Crystal & Space group & System & Theory & Remark & Result \\
\hline
La$_{2}$Pd$_{4}$Zn$_{5}$ & Fmmm & - & RPBE & −0.34 eV and −0.22 eV on other faces & RPBE-calculated hydrogen adsorption energy ΔE_H* -0.50 eV \\
GeIn$_{4}$Sb$_{2}$Te(110) surface & I$\bar{4}$2m & - & r²SCAN & on the InSb2 side of (110), O next to In, H to Sb & r2SCAN H$_{2}$O* dissociation barrier 1.21 eV; dissociative adsorption barrier of gas-phase H$_{2}$O (r2SCAN) 0.50 eV; dissociative chemisorption energy of H$_{2}$O with fragments on neighbouring sites at the r²SCAN level 0.04 eV; r2SCAN transition-state energy for H$_{2}$O dissociation 0.5 eV \\
KLiTe & P4/nmm & - & r²SCAN & - & bulk modulus B$_{0}$ 21 GPa \\
CdPd$_{4}$Pt$_{4}$(411) surface & I4/mmm & - & r²SCAN & - & surface energy per unit area 1.70 J/m2 \\
In2SbAs & P-4m2 & Os on In's site & a hydrogen-like model (on r2SCAN+rVV10's band mass) & a hydrogen-like estimate & HSE06 donor ionization energy 0.00 eV; HSE06 trap depth of the deepest defect level, relative to the nearest band edge 0.00 eV \\
Al$_{2}$BiSe$_{4}$ & P4/nnc & neutral V$_{Se}$ defect, Se-rich & r²SCAN & - & formation energy 3.30 eV \\
Bi$_{3}$Sr$_{5}$ & P6$_{3}$/mcm & - & GGA-PBEsol & - & bulk modulus B$_{0}$ 30 GPa \\
Cd2ZnO3 & Imm2 & - & HSE & - & mean atomic volume 14.7 Å³/atom \\
GeTaY & P4/nmm & - & r2SCAN+rVV10 & - & bulk modulus B$_{0}$ 115 GPa \\
B$_{2}$Ru$_{5}$W$_{3}$(410) surface & P4/mbm & - & r2SCAN+rVV10 & - & surface energy per unit area 2.94 J/m2 \\
CHf$_{4}$O & P2$_{1}$/c & - & r2SCAN, at 300 K with vibrations & - & V(300 K) from r2SCAN with phonon contributions 15.84 Å³/atom \\
Ir$_{2}$Pd$_{3}$ & R$\bar{3}$m & - & r²SCAN & - & ΔE$_{f}$ 0.03 eV per atom \\